formula  method  remark  Allen-Feldman thermal conductivity (100 K) [W/(m K)]  Allen-Feldman thermal conductivity (150 K) [W/(m K)]  Allen-Feldman thermal conductivity (200 K) [W/(m K)]  Allen-Feldman thermal conductivity (250 K) [W/(m K)]  Allen-Feldman thermal conductivity (400 K) [W/(m K)]  Allen-Feldman thermal conductivity (500 K) [W/(m K)]
a-Hf19.1Zr16.9O48N16  r2SCAN+rVV10  a learned potential made the glass; this method failed its lab check; its conductivities tend to be low  0.426  0.594  0.719  0.810  0.954  0.998